Simulation summary

Crystal; Symmetry; Method; Softest optical mode frequency at q = 0 (negative if unstable) [cm-1]
KNaZnS2; C2/c, no. 15; SevenNet-0 (machine-learned potential); 64.57